Simulation summary

| compound | space group | system | theory | remark | result |
|---|---|---|---|---|---|
| TcCl<sub>3</sub> | C2/m | neutral Cl on the Tc site, cell size N<sub>atoms</sub> = 32 | r²SCAN+rVV10 | - | density of states within about 0.4 eV of the Fermi energy 0.651 states/eV per atom |
| Hf<sub>6</sub>RuAl<sub>2</sub> | P-62m | neutral Al monovacancy, 27-atom host supercell, chemical potentials taken from the elemental phases | r²SCAN | - | ΔE<sub>f</sub> 3.25 eV |
| VPd5As | P4/mmm | Zn substituting for Pd (11-fold site), 1 in 20 | PBEsol+DMFT | - | largest screened d-shell local moment in the paramagnetic phase 2.569 μ_B; highest instantaneous on-site magnetic moment of the d electrons 2.909 μ_B |
| Ca<sub>2</sub>Ni<sub>3</sub>AgSb<sub>4</sub> | P-4m2 | - | HISS | - | density of states within about 0.4 eV of the Fermi energy 0.337 states/eV per atom |
| Ba<sub>2</sub>Cu<sub>2</sub>O<sub>3</sub> | - | (100) film, ≈13-Å-thick layer, indices in the ordered crystal's lattice basis | rev-vdW-DF2 | - | calculated E<sub>gap</sub> 1.74 eV |
| La<sub>6</sub>AuIn<sub>2</sub> | P-62m | - | N12 | - | density of states within about 0.4 eV of the Fermi energy 1.497 states/eV per atom |
| CaTlI<sub>3</sub> | P2<sub>1</sub>/m | sheet, layer count 4 | rVV10 | - | directionally averaged hole effective mass (harmonic mean) 1.429 m₀ |
| MnFe<sub>2</sub>Co<sub>3</sub>Ni<sub>4</sub> | Pmm2 | - | GGA-PBEsol | doubtful | formation energy per atom 0.00 eV per atom |
| Ca<sub>2</sub>MnI<sub>6</sub> | P-31m | sheet, layer count 2 | PBEsol+DMFT | - | largest screened d-shell local moment in the paramagnetic phase 4.875 μ_B; highest instantaneous on-site magnetic moment of the d electrons 4.888 μ_B |
| MgIr<sub>3</sub> | I4/mmm | - | HSE | - | density of states within about 0.4 eV of the Fermi energy 0.504 states/eV per atom |
| NiCuAl<sub>2</sub> | Fm-3m | - | rVV10 | - | density of states within about 0.4 eV of the Fermi energy 0.239 states/eV per atom |
| Ta<sub>3</sub>WMo(010) surface | C2/m | thickness t = 4.5 Å | HSE | - | calculated E<sub>gap</sub> 0.00 eV |